First-principles data

crystal	system	theory	remark	ΔE(upright or heaped − flat-lying) [eV]
Zn5 adsorbed on single-layer 1T-HfS2	before reaction with the surface	rev-vdW-DF2	the same calculation in r2SCAN+rVV10 missed its lab check	0.38
Mn_4 on α-cristobalite SiO2(101) with 4.9 F/nm²	before reaction with the surface	HSE06+D3(BJ)//r2SCAN+rVV10	the same calculation in r2SCAN+rVV10 missed its lab check; rests on an intact structure that is metastable against reacting with the surface; the flat form isn't level	0.03
Fe4 adsorbed on single-layer 1T-PtSe2	before reaction with the surface	PBEsol	the same calculation in r2SCAN+rVV10 missed its lab check; rests on an intact structure that is metastable against reacting with the surface; the flat form isn't level	-0.25
Mn_6 cluster on the clean wurtzite ZnO(10-10) surface	before reaction with the surface	rev-vdW-DF2	the same calculation in r2SCAN+rVV10 missed its lab check; a larger cell may hold a lower, longer shape; the flat form isn't level	-0.01
GaAs(110)-supported Mg_2 cluster (bare support)	before reaction with the surface	HSE06+D3(BJ)//r2SCAN+rVV10	the same calculation in r2SCAN+rVV10 missed its lab check	0.73
a 3-atom Bi cluster on monolayer MoSe2	unreacted with the surface	r2SCAN+rVV10	this method missed its lab check	1.03
6-atom Pt cluster on θ-TaN(0001) with a full layer of NH in the sites of the next N	before reaction with the surface	r2SCAN+rVV10	this method missed its lab check; a lower flat form between the capping groups may have been missed; a larger cell may hold a lower, longer shape; rests on an intact structure that is metastable against reacting with the surface; the program warned about an electronic state; the slab's magnetism may be an artefact; an idealized termination	-0.92
a 4-atom Zn cluster on hydroxylated α-Al2O3(0001), with 15.3 bridging OH per nm²	unreacted with the surface	PBEsol	the same calculation in r2SCAN+rVV10 missed its lab check; the flat form isn't level	-0.69